DFT results

Formula	Theory	Remark	Result
gas-phase dissociation Mn(allyl)2 → Mn(allyl) + allyl	PBE0-D3(BJ)//ωB97X-D3(BJ)	not checked against measurements; a ground state's spin is unsure	bond dissociation energy at 0 K 2.05 eV
gas-phase ion-pair formation e⁻ + RuCp(allyl)(CO) → Ru(allyl)(CO)⁺ + Cp⁻ + e⁻	r2SCAN-D4//ωB97X-D3(BJ)	not checked against measurements	thermochemical threshold energy at 0 K 9.48 eV